DFT results

## bare (10-10) face of ruthenium, reaction MoOCl4 → MoCl4* + O*, 0.92 nm² slab cell, gas phase at 10 Pa
transition-state theory on r²SCAN+rVV10 results
remark: this method missed its lab check on sticking probabilities; a bond of the adsorbed molecule is much longer than in the gas; a higher saddle may lie on the way; r2SCAN+rVV10's magnetism here may be an artefact; with estimated vibrations
log10 of the attempt frequency for reaction from the adsorbed state in s⁻¹ at 250 °C: 12.6
base-10 logarithm of the unimolecular rate constant from the adsorbed state in s⁻¹ at 250 °C: 7.8

## bare Cu(111), reaction HfCp2Me2 → Hf(C5H5)2Me* + Me* (HfCp2Me2 = bis(cyclopentadienyl)dimethylhafnium) at a full inhibitor layer of butanethiol (bound by BuSH → C4H9S* + ½ H2; 6.1 per nm²), 1.48 nm² cell, gas at 10 Pa
transition-state theory on r²SCAN+rVV10 results
remark: not checked against measurements; a surface atom is drawn up, over an unknown barrier; from a constrained structure, not a true saddle; the top is only an upper limit; the top may be a constrained point on the way into the layer; with estimated vibrations
log10 of the attempt frequency for reaction from the adsorbed state in s⁻¹ at 250 °C: 12.0